HgZn4S2Te3 in R3m, (11-20) surface plane, 6.2 Å thick
functional: PET-MAD-S 1.6 (machine-learned potential)
surface energy γ: 0.3 J/m²

Al7P6As in R3m
functional: LC-ωPBE
calculated largest Eg near the Fermi energy: 6.341 eV
calculated highest occupied to lowest unoccupied eigenvalue gap: 6.341 eV